Simulation summary

* L12 Zr3Al: rev-vdW-DF2 d_min(Al-Zr) 3.081 Å, nearest-neighbour Zr-Zr distance 3.081 Å